DFT results

Formula, Space group, Case, Theory, Remark, Result
CuAl, "C2/m, No. 12", "Ru_Cu, Cu site, Wyckoff position 4i, nearest neighbor Al at 2.49 Å, β = 125°", PBEsol, not checked against measurements, ΔE_f relative to the most stable Ru site (Cu-rich limit set by E_f = 0 for a native defect) 0.00 eV; ΔE_f relative to the most stable Ru site (Al-rich limit set by E_f = 0 for a native defect) 0.00 eV; ΔE_f relative to the most stable Ru site (midpoint chemical potentials) 0.00 eV
Al3Ti, "I4/mmm, No. 139", "Ru_Al, Al on 2b sites, Al3Ti prototype (D0_22)", RPBE, not checked against measurements, ΔE_f relative to the most stable Ru site (Al-rich limit set by E_f = 0 for a native defect) 2.91 eV; ΔE_f relative to the most stable Ru site (Ti-rich limit set by E_f = 0 for a native defect) 0.60 eV; ΔE_f relative to the most stable Ru site (midpoint chemical potentials) 1.71 eV
Al3Zr, "I4/mmm, No. 139", "Ru_Zr, Strukturbericht D0_23", RPBE, not checked against measurements, ΔE_f relative to the most stable Ru site (Al-rich limit set by E_f = 0 for a native defect) 0.00 eV; ΔE_f relative to the most stable Ru site (Zr-rich limit set by E_f = 0 for a native defect) 1.84 eV; ΔE_f relative to the most stable Ru site (midpoint chemical potentials) 0.21 eV
Al3Sc, "Pm-3m, No. 221", Ru_Sc, RPBE, not checked against measurements, ΔE_f relative to the most stable Ru site (Al-rich limit set by E_f = 0 for a native defect) 0.00 eV; ΔE_f relative to the most stable Ru site (Sc-rich limit set by E_f = 0 for a native defect) 2.60 eV; ΔE_f relative to the most stable Ru site (midpoint chemical potentials) 1.11 eV
Al3Nb, "I4/mmm, No. 139", "Ru_Al, Al on 2b sites, Al3Ti prototype (D0_22)", r²SCAN, not checked against measurements, ΔE_f relative to the most stable Ru site (Al-rich limit set by E_f = 0 for a native defect) 4.24 eV; ΔE_f relative to the most stable Ru site (Nb-rich limit set by E_f = 0 for a native defect) 0.54 eV; ΔE_f relative to the most stable Ru site (midpoint chemical potentials) 2.05 eV
Mo3Al, Pm-3n, Ru on Mo's site, RPBE, not checked against measurements, ΔE_f relative to the most stable Ru site (Mo-rich limit set by E_f = 0 for a native defect) 0.30 eV; ΔE_f relative to the most stable Ru site (Al-rich limit set by E_f = 0 for a native defect) 0.00 eV; ΔE_f relative to the most stable Ru site (midpoint chemical potentials) 0.00 eV
Ni2Al3, "P-3m1, No. 164", "Ru_Al, Al 2d site", r²SCAN, not checked against measurements, ΔE_f relative to the most stable Ru site (Ni-rich limit set by E_f = 0 for a native defect) 2.53 eV; ΔE_f relative to the most stable Ru site (Al-rich limit set by E_f = 0 for a native defect) 3.30 eV; ΔE_f relative to the most stable Ru site (midpoint chemical potentials) 2.86 eV
NiSi, "Pnma, No. 62", Ru_Si, r²SCAN, not checked against measurements, ΔE_f relative to the most stable Ru site (Ni-rich limit set by E_f = 0 for a native defect) 1.38 eV; ΔE_f relative to the most stable Ru site (Si-rich limit set by E_f = 0 for a native defect) 5.59 eV; ΔE_f relative to the most stable Ru site (midpoint chemical potentials) 3.48 eV